Calculated properties

inward N diffusion at stepped Ru(10-15), most weakly bound N adatom at a coverage of 9.9 atoms/nm² (10 per cell), the rest remaining adsorbed, from its most stable surface site to its most stable subsurface site within 2.15 Å of the surface / RPBE + harmonic transition-state theory on rescaled rev-vdW-DF2 geometries and vibrations (remark: not checked against measurements; metastable, as a structure with two adatoms bonded lies lower; rough, as the saddle is mainly a motion of other atoms; the saddle leads to a state with another adatom moved) / base-10 logarithm of the rate constant in s⁻¹ at 200 °C -3.6 / base-10 logarithm of the rate constant in s⁻¹ at 300 °C -0.7 / base-10 logarithm of the rate constant in s⁻¹ at 400 °C 1.4
wurtzite AlN (space group P6_3mc), (Hf_Al + Ti_Al) complex, energetically preferred configuration in each charge state / hybrid DFT (HSE06) (remark: its two charges lie on unlike sites or axes; not checked against measurements) / defect level E(+1/0) − Ev, hydrostatic strain with ΔV/V₀ = -1.5% 4.181 eV / defect level E(+1/0) − Ev, hydrostatic strain with ΔV/V₀ = +1.5% 4.105 eV / thermodynamic transition level ε(+1/0) relative to the valence band maximum under -2% biaxial strain in the (001) plane 4.238 eV / thermodynamic transition level ε(+1/0) relative to the valence band maximum under +2% biaxial strain in the (001) plane 3.996 eV / thermodynamic transition level (+1/0) relative to the valence band maximum, uniaxial stress along [100] giving -1% strain, energetically preferred orientation 4.129 eV / thermodynamic transition level (+1/0) relative to the valence band maximum, uniaxial stress along [100] giving +1% strain, energetically preferred orientation 4.102 eV
clean Ge(111)-(2×2) with adatoms, neutral S atom on Ge's site, 1.66 nm² simulation cell / HSE06-D3(BJ)//r²SCAN+rVV10 (remark: r2SCAN+rVV10 missed its lab check; the dopant has lost some of that site's bonds) / energy of segregation from the sixth atomic layer into an adatom's place, negative when favourable -1.82 eV
P-doped silica glass (PSG, atomic P/Si = 1/8, Si32P4O74 supercell), reaction P-O + H2S → P-SH + H-O of one molecule with one P-O bond, reactant state with the molecule adjacent to one representative 1.55 Å bond, target P linked to 4 O, leaving-group O linked to 1 P and 1 Si at 152° to that bond / r²SCAN+rVV10 (remark: the glass is a bond-switching model) / attacked-P Bader charge 3.79 e / Bader charge of the leaving oxygen -1.61 e / Bader charge of the sulfur from the molecule -0.04 e / net Bader charge on the transferring H 0.10 e
amorphous mixed oxide of indium, gallium and zinc in the atomic proportions 1:3:6, Zn atom (bonded to 4 O; 2.65 Å from the defect) at interstitial H (charge -1; as a hydroxyl; nearest metals Zn at 2.6 Å, Zn at 2.6 Å, Zn at 2.6 Å, Ga at 2.7 Å and Zn at 2.7 Å) / LAK on r²SCAN geometries (remark: such values missed their lab check; a learned potential made the glass; metals trap two of the electrons, and in HSE06 such forms are almost never as stable as charge +1; includes a lasting rearrangement of the glass; the sign means little, as η is near 1) / ⁶⁷Zn quadrupole coupling constant (C_Q) 22.2 MHz
aqueous oxidation of the Si-Si bond of SiH(NH2)2-SiH3 (a cluster model of silicon-rich nitride) by HO2⁻, 3 additional explicit water molecules, 1 M etchant, stepwise oxidation / B3LYP-D4/C-PCM (remark: this method missed its lab check; probably overstates the barrier, as another protonated group would leave first) / Gibbs free energy rise ΔG (25 °C, between the two barrier-defining points of ωB97M-V) 32.3 kJ/mol
Si(110), with one H on each top Si atom, etch step (*Si)(*SiH)2SiF + HF(g) + H2O(g) → (*Si)(*SiH)SiF2 + *SiH2 + H2O(g) (HF breaking the Si-Si chain bond, with H2O as the proton's relay), 1.25 nm² cell / transition-state theory on HSE06-D3(BJ)//r²SCAN+rVV10 with a ωB97M-V cluster correction (remark: r2SCAN+rVV10 missed its lab check on barriers; a lower path may exist) / log10 of the elementary-step rate constant in s⁻¹ from the adsorbed state at T = 25 °C -22.9 / log10 of the elementary-step rate constant in s⁻¹ from the adsorbed state at T = 250 °C -8.4 / log10 of the elementary-step rate constant in s⁻¹ from the adsorbed state at T = 600 °C -0.6
HfZrO4 (space group Pc), Ga on Hf's site next to La on Zr's site, polar orthorhombic phase, Hf and Zr in alternate (001) planes, charge -1, spin 1/2, about C1 symmetry, nucleus: Zr with 7 O at 2.05 to 2.30 Å, 2.15 Å from the atom with the most spin / PBEsol on HSE06 geometries (remark: this charge is never the stable one; the isotropic part lacks core polarization) / ⁹¹Zr anisotropic hyperfine coupling constant b (A∥ = a + 2b) -0.40 MHz
the aqueous cleavage of the V-O bond of VO(OH)2-OVO(OH)2 (a cluster model of V2O5) by HF2⁻, 3 further explicit waters, etchant at 1 mol/L, a path on which the metal first binds the new group / LC-ωPBE-D3(BJ)/SMD//B3LYP-D4 (remark: this method missed its lab check; the change with temperature is unreliable; the metal has fewer neighbors than in many solids, so may react far more easily than its film; the metal may hold too few waters; ωB97M-V's barriers on metals are below measured ones; forms with a further bridge, which can be much lower, were left out) / lg(k/s⁻¹) per bond from Eyring theory at 80 °C and c(etchant) = 1 mol/L 5.7
4H-SiC (space group P6_3mc), (Ga_Si + Si_C) complex, 4H polytype, charge 0, spin 1/2, on the hexagonal site of Si and the quasi-cubic site of C, about Cs symmetry, nucleus: Si with 3 Si at 2.15 to 2.16 Å and 1 Ga at 2.29 Å, part of the defect and with the most spin / DD-PBE0 on HSE06 geometries / local spin population from Voronoi analysis 0.339 electrons
CH3 adsorbed on Ru/Si-terminated CsCl-type RuSi(110) precovered with 3.1 PF3 per nm², periodic surface cell of 0.97 square nanometres / rev-vdW-DF2 / net Bader charge of the adsorbate -0.20 e / change in work function due to adsorption -0.04 eV / top harmonic vibrational frequency of the adsorbed species 3077 cm⁻¹
thermal ALD of CoSi on Co/Si-terminated CoSi(100) from CoCp2, then SiH2Cl2, doses: 10 Pa for 2 s then 100 Pa for 10 s, with 5 s purges / a mean-field microkinetic model on r²SCAN+rVV10//rev-vdW-DF2 (worse than guessing on published processes) (remark: this model missed its lab check; growth from the precursor alone may be false; the model has no sink for the precursor's carbon, so any that stays limits growth; some by-products' volatility is assumed; the slab's lower magnetic state isn't used; no growth of CoSi, with solid C favoured; that may be false, as this functional puts deposition too far uphill) / net areal density of Co atoms added per cycle at 200 °C 0.00 atoms/nm² / net areal density of Si atoms added per cycle at 200 °C 0.00 atoms/nm² / net areal density of Co atoms added per cycle at 300 °C 0.00 atoms/nm² / net areal density of Si atoms added per cycle at 300 °C 0.00 atoms/nm² / net areal density of Co atoms added per cycle at 400 °C 0.062 atoms/nm² / net areal density of Si atoms added per cycle at 400 °C 0.12 atoms/nm²
α-Ge, Ir_Ge, at the measured lattice, charge -1, atom: Ge with 1 Ir at 2.37 Å and 3 Ge at 2.43 Å, 2.4 Å from the defect / r²SCAN ΔSCF (remark: such values missed their lab check; the ground state's spin is unsure; one k-point can split like atoms by about 0.3 eV) / Ge 2p core-level binding energy shift from the defect-free crystal -0.83 eV / initial-state component of the germanium 2p XPS chemical shift, referenced to the defect-free host -0.78 eV / screening contribution to the Ge 2p binding-energy shift with respect to the pristine crystal -0.05 eV
second transition state in the aqueous cleavage of the Si-H bond of Si(SiH3)2F-H (a cluster model of silicon) by water (helped by H3PO4), 3 further explicit waters, etchant at 1 mol/L, associative path; at this point: H transfer / ωB97M-V/SMD//B3LYP-D4 / WBI of the Si–H bond to the leaving group 0.80 / IAO-derived charge of the silicon center 0.76 e / IAO partial charge of the leaving hydrogen atom -0.26 e
gaseous W(O)Et4⁻, doublet, anion of: tetraethyloxotungsten / ωB97X-D3(BJ) / Hirshfeld charge of the tungsten atom 0.53 e / Hirshfeld charge of the oxygen atom -0.41 e / least positive Hirshfeld charge on one ethyl ligand -0.29 e / most positive Hirshfeld charge on one ethyl ligand -0.28 e / Hirshfeld atomic spin population of tungsten 0.87 / Hirshfeld atomic spin population of oxygen -0.02
Si dangling-bond site (backing atoms Si, Si, O) with incorporated fluorine in the vicinity of the interface of HfSiO4 with (001)-oriented Si, 0.6 Å into the silicon from its lower (001) interface with HfSiO4 (interface 2) / hybrid DFT (HSE06) (remark: one site in one model; the site was built around H, so may be tight; a lower structure may be missing; not checked against measurements) / binding energy Eb (> 0 if bound) with respect to the F interstitial 8.0 Å deep in Si, for EF at the Si VBM 2.42 eV / Eb (relative to F_i at 8.0 Å depth in Si, EF = EV + Eg/2 of Si, positive if bound) 3.35 eV / energy released on capture of an interstitial F atom from 8.0 Å inside the Si (EC − EF = 0 in Si) 3.34 eV
W (space group Im-3m), step along [01-1] (that of faces tilted towards (111)) on the (211) surface, unreconstructed, one layer high, from the vicinal (533) surface with terraces 14.6 Å wide, for the W atom with 7 neighbours within 3.28 Å / DFT (PBEsol) / displacement Δz from the ideal bulk site along the outward normal of the vicinal surface -0.26 Å / average change from bulk in the lengths of bonds to neighboring atoms -4.4 % / centroid of the occupied d-projected DOS with respect to EF -2.14 eV
tetragonal (P42/nmc) Hf0.5Zr0.5O2 with Al on 12.5% of the cation sites and Mo on 6.25% of the cation sites, stress-free, one quasi-random Hf13Zr13Al4Mo2O64 cell / r²SCAN+rVV10 (remark: the tetragonal cell is distorted, and is tetragonal only on average) / V/N_cation 32.95 Å3
Bi3SbTe6 (space group R-3m), Cu_i, ordered alloy, at the chemical-potential limit that minimizes the defect formation energy, μ_Cu = 0 eV referenced to the element / r²SCAN+rVV10 with HSE06 band edges (remark: a lower state may be missing; not checked against measurements) / defect formation energy ΔHD,q (q = +1, EF = EV) 0.17 eV / defect formation energy ΔHD,q (q = -1, EF = EV) 1.66 eV / E_form (EF at midgap) 0.52 eV
adlayer of MeCp on Si-terminated HfSi(210) (axes b < c < a), periodic surface cell of 2.14 square nanometres / r²SCAN+rVV10//rev-vdW-DF2 (remark: not checked against measurements; a forced packing, past saturation) / ΔEf per adsorbate at 4.2 nm^-2 vs. CH4(g) and H2(g), mean 6.78 eV
fluorinated α-Al2O3(0001), with 10.2 F per nm², ligand transfer F* + HI → I* + HF, which hands I to a top Al atom (originally bonded to 2 O and 2 F), 1.37 nm² cell / transition-state theory on rev-vdW-DF2//r²SCAN+rVV10 (remark: r2SCAN+rVV10 missed its lab check on barriers; a lower path may exist; the products lie above the transition state; the starting site has a lower form) / log10 of the reaction rate per free site (s⁻¹) from the gas at 1 Torr and 150 °C -0.1 / log10 of the reaction rate per free site (s⁻¹) from the gas at 1 Torr and 250 °C 0.4 / log10 of the reaction rate per free site (s⁻¹) from the gas at 1 Torr and 350 °C 0.8 / log10 k_ads→TS (s⁻¹) at 150 °C, adsorbed state as reactant 7.7 / log10 k_ads→TS (s⁻¹) at 250 °C, adsorbed state as reactant 8.6 / log10 k_ads→TS (s⁻¹) at 350 °C, adsorbed state as reactant 9.2
LiTaO3 (space group R3c), structure type LiNbO3, equal biaxial tensile strain parallel to (11-20), stress-free along the normal / RPBE (remark: not checked against measurements; the structure may change to another form before the highest stress; in r2SCAN an instability sets in before the peak) / theoretical biaxial strength at the first true-stress peak 11.3 GPa / biaxial engineering strain at peak stress 12.9 %
amorphous mixed oxide of indium, gallium and zinc in the atomic proportions 4:1:1, O atom (bonded to 4 In; 3.52 Å from the defect) at an O vacancy with one H 4.0 Å away (charge -1; as H on metal; the missing O was bonded to 4 In; the metals nearest to the vacant site are In at 1.7 Å, In at 1.9 Å, In at 2.0 Å, Zn at 3.7 Å and Ga at 3.8 Å) / HSE06 on r²SCAN geometries (remark: such values missed their lab check; a learned potential made the glass; metals trap two of the electrons, and in HSE06 such forms are almost never as stable as charge +1) / nuclear quadrupole coupling constant C_Q of ¹⁷O 2.69 MHz
exchange reaction W(CH3)6(g) + Zn(C2H5)2(g) → W(C2H5)(CH3)5(g) + Zn(C2H5)(CH3)(g) / ωB97M-V//ωB97X-D3(BJ) (remark: not checked against measurements) / relative enthalpy ΔH of the singlet TS in step 2 of 2 at 298 K (separated reactants as zero) 6.1 kJ/mol
Sb_3 on hydroxylated m-HfO2(-111) (2.3 terminal and 2.3 bridging OH groups per nm²), no chemical reaction with the support / rev-vdW-DF2 (remark: the same calculation in r2SCAN+rVV10 missed its lab check) / energy of the non-flat (heaped or upright) geometry referenced to the flat-lying geometry 0.02 eV
AlP (F-43m) with Ge replacing 3.12% of the P atoms (7.6×10²⁰ cm⁻³), neutral dopants in a periodic supercell, lattice constants fixed at the undoped r2SCAN values, -43m site symmetry, without SOC / LAK on r²SCAN geometries (remark: not checked against measurements; another form is close in energy, and other methods may prefer it; its carriers are neither clearly free nor bound; the valence band edge is ill-defined) / doping-induced shift of the lowest level of the split valence band edge (minority spin) -0.216 eV / minority-spin spectral weight carried by the lowest level arising from the splitting of the valence band maximum (VBM) 54 % / doping-induced valence-band-edge shift ΔEv for the second-lowest split component (minority spin) 0.478 eV / share of the valence-band-edge spectral weight in its second-lowest split component (minority spin) 45 %
monoclinic ZrO2, (La_Zr + N_O) complex, charge +1, spin 1/2, on the O site with 3 Zr at a mean 2.09 Å, about C1 symmetry, nucleus: La with 6 O at 2.24 to 2.44 Å and 1 N at 2.94 Å, part of the defect, 2.94 Å from the atom with the most spin / PBEsol on HSE06 geometries / local spin population from Voronoi analysis 0.001 electrons
the gas-phase dissociative ionization e⁻ + CuCp(OH2) → CuCp + H2O⁺ + 2 e⁻ / CCSD(T)//ωB97X-D3(BJ) (remark: not checked against measurements) / thermochemical reaction threshold ΔE(0 K) 13.50 eV
AlAs (space group F-43m), recoiling Al atom, bonded to 4 As, 144-atom cell at 0 K, kicked about 3° off [100], 53° from pointing at a bonded neighbour, on a line that passes 1.8 Å from the As atom 4.3 Å ahead, one trajectory after a recoil of 24.8 eV / r²SCAN molecular dynamics / PKA displacement at t = 36.62 fs 4.12 Å / PKA displacement at t = 53.39 fs 4.47 Å / PKA displacement at t = 81 fs 4.63 Å / PKA displacement at t = 123.14 fs 5.44 Å / PKA displacement at t = 180.36 fs 5.60 Å / PKA displacement at t = 272.59 fs 5.59 Å
amorphous indium-gallium oxide (1:1 In:Ga), O vacancy holding one H (charge -1; with two electrons trapped on metals) / DFT (r2SCAN) (remark: not checked against measurements; a learned potential made the glass; without the cell's charged background, about 0.2 eV higher per unit of positive charge; with the core hole its sign may differ; some sites may ionize in a larger cell; some sites aren't minima in HSE06; some sites include a lasting rearrangement of the glass; most sites are probably less stable than at charge +1) / initial-state ΔEB(O 1s) (mean for the defect's O neighbors within 4 Å, referenced to the same atoms in the defect-free cell, averaged over 33 sites) -0.06 eV / initial-state chemical shift of the O 1s binding energy (average for neighbouring O atoms up to 4 Å from the defect, relative to their own defect-free values, lower end of the range over 33 sites) -0.21 eV / initial-state O 1s ⟨EB(with defect) − EB(without defect)⟩ over the same O atoms within 4 Å of the defect (maximum of 33 sites) 0.21 eV
amorphous SnO2, reaction Sn-O + H2 → Sn-H + H-O of one molecule with one Sn-O bond, at one 1.93 Å bond picked for a low transition state and for a low product, with the attacked Sn bonded to 5 O, and the leaving O to 2 Sn at an angle of 128° to the bond / r²SCAN+rVV10 (remark: barely checked against measurements; a learned potential made the glass; probably about 0.2 eV too low, to judge by coupled cluster on molecules; the search is unsure in glasses with a metal; reducing the cations instead may be far more favourable; the attacked bond doesn't fully break) / relative TS energy ΔETS (w.r.t. the gas-phase reactant and guest-free glass) 0.57 eV / barrier to reaction from the molecule's energetically most favourable state beside the bond 0.22 eV
diamond (C), Ba_C, q = -2 / DFT (r2SCAN) / off-center displacement of Ba 0.00 Å